The (100) surface of lanthanum monosilicide (LaSi) (space group No. 63) (outermost layer LaSi, subsurface LaSi) was studied in r²SCAN, where its outer atoms move out from slab middle (La) equals -0.11 Å and its outer atoms move out from slab middle (Si) equals -0.11 Å.

Within r²SCAN+U, the (110) surface of V2SiO4 (space group Fd-3m) (ending in half a plane of V over O, from the bulk band edges) is found to have an ionization energy of 4.51 eV.